Simulation summary

Na1 O3 P1 (R3m), on the lattice of AgPO3 by rev-vdW-DF2 (remark: doubtful) → mean bond length between the Na site and its 3 nearest neighbours 2.325 Å